hexagonal ZnTa4C2S [P-6m2]
functional: SevenNet-0 (machine-learned potential)
incompressibility: 170 GPa

Pb2SSe [I41/amd], at 2 GPa
functional: DFT-LDA
remark: without LO-TO splitting
highest phonon wavenumber at q = 0 (without LO–TO splitting): 202 1/cm

rhombohedral AlIn2Y2N5 [R-3m]
functional: HSE
volume: 12.4 Å^3/atom

trigonal ZrTlLiF6 [P312], (0001) in-plane biaxial strain of -1.5%
functional: PBEsol0
calculated VBM–CBM gap: 7.42 eV

trigonal Zn3Pd2 [P-3m1]
functional: optB88-vdW
remark: doubtful: the pseudopotential, basis or grid may have caused an error; without LO-TO splitting
highest phonon wavenumber at q = 0 (without LO–TO splitting): 215 1/cm

Y5InN6 [P2/m], +2.4% biaxial strain in the (010) plane
functional: GW (G0W0@r2SCAN)
calculated Eg (direct): 1.232 eV

orthorhombic AuRb2Br3Cl [Amm2]
functional: r2SCAN+rVV10
formation energy: -1.42 eV/atom

WC-type WN, shear strain of +1.8% between the [1-100] and [11-20] directions
functional: PET-OMat-S (machine-learned potential)
E_strain: 2.491 meV atom⁻¹
shear component of the stress tensor: 3.909 GPa

cubic ordered Sc0.25In0.75N [P-43m]
functional: GGA-PBEsol
remark: without LO-TO splitting
highest phonon wavenumber at q = 0 (without LO–TO splitting): 608 1/cm

tetragonal VZnAgO4 [I-4]
functional: SevenNet-0 (machine-learned potential)
incompressibility: 55 GPa

cubic AgSr2As [Fm-3m], in the Ba2AgAs lattice
functional: PBE0
calculated VBM–CBM gap: 0.77 eV

Cd2Zn2SeTe3 [Cm]
functional: PET-MAD-S 1.6 (machine-learned potential)
volume: 30.1 Å^3/atom

Ni3Si [Pm-3m], +6.75% shear strain between [110] and [001]
functional: optB86b-vdW
electronic density of states near the Fermi level (within about 0.2 eV): 0.562 states/eV per atom
average vF: 1.522 10⁵ m/s
E_strain: 20.45 meV atom⁻¹
shear component of the stress tensor: 9.141 GPa

monoclinic Zn4Au4CdMgBa2 [C2/m], in the Ba2MgInAu4Zn4 lattice
functional: PET-OMat-S (machine-learned potential)
remark: without LO-TO splitting
highest phonon wavenumber at q = 0 (without LO–TO splitting): 202 1/cm

Ca4Zn [I4/m], on the lattice of Sr4Zn
functional: HSE
calculated VBM–CBM gap: 0.00 eV

rhombohedral W3Ti2 [R-3m], (0001) in-plane biaxial strain of +2%
functional: HSE
remark: without LO-TO splitting
highest phonon wavenumber at q = 0 (without LO–TO splitting): 277 1/cm